Q: What does r2SCAN meta-GGA give for TaGeSi (P3212)?
A: The density of electronic states at ε_F is 0.40 per eV per atom.

Q: What does r2SCAN meta-GGA give for Nb₃AuC (Cmcm, orthorhombic)?
A: The density of electronic states at ε_F is 0.69 per eV per atom.